Q: What does DFT (PBE) give for Mg5S3Se2 (space group R3m)?
A: The m$_e$* is 0.23 m₀.

Task: estimate the optB88-vdW result for Pb$_3$Mg$_2$Se$_5$ (space group I4/mmm) (uniaxially strained by -0.8% along [100]).
Answer: m$_e$* 0.20 m₀

Q: What does DFT (PBEsol) give for brownmillerite In$_2$Sr$_2$O$_5$ (space group Ima2) (uniaxially strained by -0.8% along [100])?
A: The m$_e$* is 0.30 m₀.

Task: estimate the optB88-vdW result for Sn$_3$SSe$_5$ (space group P3m1) (remark: doubtful).
Answer: m$_e$* 0.30 m₀

Task: estimate the DFT (PBEsol) result for Al$_2$MgS$_2$Se$_2$ (space group I4$_1$md).
Answer: m$_e$* 0.37 m₀

Task: estimate the DFT (PBEsol) result for AlInO$_3$ (space group Cm) ((010)-plane biaxial strain: +0.8%).
Answer: m$_e$* 0.25 m₀

Task: estimate the DFT (PBE) result for Ga3Al3P5As (space group Pmm2) (+0.5% uniaxial strain along [100]) (remark: doubtful).
Answer: m$_e$* 0.18 m₀

Q: What does DFT (PBE) give for InOH (space group Fddd) (on the lattice of InOF)?
A: The m$_e$* is 0.51 m₀.

Q: What does DFT (PBE) give for ZrSiC$_2$ (space group P3m1) (remark: doubtful)?
A: The m$_e$* is 0.82 m₀.

Q: What does DFT-LDA give for a sheet of MgSnS2 (+1% uniaxial strain along a shortest lattice vector)?
A: The m$_e$* is 0.27 m₀.

Q: What does optB88-vdW give for WMoSe2Te2 (space group P3m1) (+4.5% shear strain between [11-20] and [0001]) (remark: doubtful: the differences between the cells may be largely numerical noise or rounding)?
A: The m$_e$* is 0.60 m₀.

Task: estimate the GLLB-SC result for SnBi2Sb2Te7 (space group P3m1).
Answer: m$_e$* 0.13 m₀

Task: estimate the DFT (PBEsol) result for Mg$_6$S$_3$Se$_2$Te (space group P3m1).
Answer: m$_e$* 0.22 m₀

Q: What does WC give for TaLi$_2$SbO$_6$ (space group R3)?
A: The m$_e$* is 0.70 m₀.

Task: estimate the DFT (PBE) result for ordered Sc$_{0.6}$Al$_{0.4}$N (space group R-3m) ((0001)-plane biaxial strain: +2.4%).
Answer: m$_e$* 0.35 m₀

Task: estimate the DFT (PBEsol) result for Zn$_3$Cd$_3$MgSe$_7$ (space group R3m) (+4.5% equibiaxial strain in (0001), other strain components zero).
Answer: m$_e$* 0.07 m₀